Simulation summary

| formula | space group | case | functional | remark | result |
|---|---|---|---|---|---|
| amorphous InGaZnO<sub>4</sub> | - | Zn atom (bonded to 5 O; 2.93 Å from the defect) at an O vacancy holding one H (charge -1; as H on metal; the missing O was bonded to 2 In and 1 Zn; nearest metals In at 2.0 Å, In at 2.1 Å, Zn at 2.4 Å, Ga at 2.8 Å and Ga at 2.9 Å) | HSE06 on r2SCAN geometries | such values missed their lab check; a learned potential made the glass; metals trap two of the electrons, and in HSE06 such forms are almost never as stable as charge +1 | zinc-67 quadrupolar coupling C_Q 24.3 MHz |
| the gas-phase ligand exchange Ru(CH3)Cp(CO)2 + Si2H6 → RuHCp(CO)2 + CH3SiH2SiH3 | - | - | ωB97X-D3(BJ) | - | r_Ru–H (new bond in product 1) 1.58 angstrom; Mayer bond order between the newly bonded Ru and H atoms in the first product 0.82; Hirshfeld charge of Ru in the first product 0.26 e; Si-C distance (new bond, second product) 1.88 angstrom; second-product Mayer bond order for the newly created Si–C bond 1.11; q<sub>Hirshfeld</sub>(Si) at the reaction site in the second product 0.23 e |
| the reaction Si2H6* + F* → SiH3SiH2* + HF* on Si-terminated MnP-type RhSi(011) (axes b < a < c) | - | - | harmonic transition-state theory on RPBE//rev-vdW-DF2 | the barrier may be far too high, as the path may not begin at the reactant's lowest pose; probably too high; only an estimate, as no saddle converged | log10 k<sub>fwd</sub> (s⁻¹ per site, unit coverages) at 200 °C 5.1; log10 k<sub>fwd</sub> (s⁻¹ per site, unit coverages) at 300 °C 7.0; log10 k<sub>fwd</sub> (s⁻¹ per site, unit coverages) at 400 °C 8.3 |
| W(110)/w-Al<sub>0.67</sub>Sc<sub>0.33</sub>N(0001)/W(110) capacitor in short circuit | - | 8-cation-layer monodomain film, minority cations ordered in zigzag chains, sharp interfaces, bcc W electrodes strained to the film lattice | LDA on r2SCAN+rVV10 geometries | not checked against measurements | E<sub>⊥</sub> in the film (normal to the film plane, negative if opposing P) 2.6 MV/cm |
| Si(111), with one H on each top Si atom | - | etch step (*Si)GeBr3 + H(g) → *Si• + GeHBr3(g) (H• breaking the last Ge-Si back bond, from the Ge side), 1.15 nm² cell | rev-vdW-DF2//r2SCAN+rVV10 | r2SCAN+rVV10 missed its lab check on barriers; its electronic state is in doubt; semilocal DFT tends to lower or remove radicals' barriers; the saddle covers only a later part of the step | E<sub>a</sub> from the initial state of the path 0.23 eV; overall barrier including desorption (largest rise from any state to a later one) 0.37 eV |
| slab model of the orthorhombic Pca21 Hf<sub>0.5</sub>Zr<sub>0.5</sub>O<sub>2</sub> (001) surface (free-standing, 6 cation layers) | - | polar axis c, Hf and Zr in alternate planes, at -1.5% biaxial strain, with 1 × (OH⁻ added on the positive face and H⁺ added on the negative face) per 26 Å² cell | r2SCAN+rVV10 | the same calculation in HSE06 missed its lab check; sensitive to the arrangement of H; the k-mesh can miss a band edge | ionization energy from the bulk VBM at the positive polar surface 6.79 eV; IE from the bulk valence band edge (P⁻ face) 7.23 eV |
| CH<sub>3</sub>C(CH)O* → CH<sub>3</sub>C(C)O* + H* on Co(0001) | - | - | rev-vdW-DF2 | this method missed its lab check | energy barrier for the surface reaction from the adsorbed initial state 0.66 eV |
| H2O2 adsorbed on α-cristobalite SiO2(101) with 4.9 Si-CH3 per nm² | - | coverage 0.61 per nm², intact | r2SCAN+rVV10 | - | q<sub>ads</sub> (Bader, net) -0.03 e; shift in the local vacuum level above the surface upon adsorption 0.38 eV |
| amorphous Si<sub>2</sub>N<sub>2</sub>O substrate exposing 1.7 NH<sub>2</sub>, 3.4 OH and 3.4 NH sites per square nanometer | - | tricarbonyl(trimethylenemethane)ruthenium adsorbed on a full inhibitor layer of (dimethylamino)trimethylsilane (bound by SiMe3(NMe2) + H* → SiC3H9* + C2H7N; 2.5 per nm²), less one molecule per cell,, A = 1.18 nm² per cell | optB88-vdW//r2SCAN+rVV10 | not checked against measurements; one patch of a glass that a learned potential made; the slab has a lower form | ΔE<sub>ads</sub> for the molecularly adsorbed state (negative = stable) -0.79 eV |
| m-Hf<sub>0.5</sub>Zr<sub>0.5</sub>O<sub>2</sub> (space group P21/c) with substitutional Gd at 6.25% and Sc at 6.25% of cation sites plus charge-compensating vacancies at 3.12% of O sites | - | zero stress, one Hf<sub>14</sub>Zr<sub>14</sub>Gd<sub>2</sub>Sc<sub>2</sub>O<sub>62</sub> special quasirandom structure (SQS) | HSE06 hybrid DFT | not checked against measurements | min(a<sub>pc</sub>, b<sub>pc</sub>, c<sub>pc</sub>) 5.187 angstrom; intermediate pseudocubic lattice parameter 5.188 angstrom; max(a<sub>pc</sub>, b<sub>pc</sub>, c<sub>pc</sub>) 5.340 angstrom |
| ionizing collision of an electron with a free SiHFClBr molecule producing SiHClBr + F⁺ + 2e | - | - | PBE0-D3(BJ)//ωB97X-D3(BJ) | not checked against measurements | thermochemical reaction threshold ΔE(0 K) 23.73 eV |
| gaseous TiH2 | - | name: titanium dihydride | ωB97M-V//ωB97X-D3(BJ) | - | multiplicity of the electronic ground state 3 |
| clean (10-10)-oriented AlN surface | - | surface Al atom (bonded to 3 N, and to O of the adsorbate; 0.1 Å above the adsorbate-free surface's top heavy atom) beside reacted EtOH (split into C2H5O (on Al) and H (on N)), adsorption density 1.08 nm⁻² | HSE06 ΔSCF on r2SCAN+rVV10 geometries | its lab check passed, but had no case like this; its calibration, in a metal, may not carry over; other products may be lower | Al 2p3/2 BE (vs. E<sub>vac</sub> of the adsorbate-free surface, one-point calibration to experiment) 77.80 eV |
| otherwise Cl-passivated Si(001)-2×1 surface | - | reaction Cl* + H* → HCl(g) (recombinative desorption) at the two atoms of one dimer (Ge-Cl and Ge-H), A = 2.36 nm² per surface cell | r2SCAN+rVV10 | this method missed its lab check on barriers | ΔE‡ 1.73 eV; reverse barrier from the adsorbed products 0.08 eV; overall energy barrier including desorption (largest rise from any state to a later one) 2.11 eV |
| β1-NiZn | P4/mmm, #123 | single-crystalline, (100) top surface, I ∥ [010], specularity parameter p = 0 at all surfaces | r2SCAN + a Boltzmann size-effect model | not checked against measurements; its bulk resistivity comes from a calculation that missed its lab check | square-wire resistivity at 295 K and 5 nm linewidth 43.7 μΩ-cm; square-wire resistivity at 295 K and 10 nm linewidth 24.4 μΩ-cm; square-wire resistivity at 295 K and 20 nm linewidth 14.5 μΩ-cm |
| gas-phase reaction [Ga(vinyl)3]2 → 2 Ga(vinyl)3 | - | - | a collision-limit estimate on PBE0-D3(BJ) | not checked against measurements; the dimer is a loose pair | log₁₀ of the upper-bound high-pressure-limit rate coefficient in s⁻¹ at 200 °C 11.7; log₁₀ of the upper-bound high-pressure-limit rate coefficient in s⁻¹ at 300 °C 13.0 |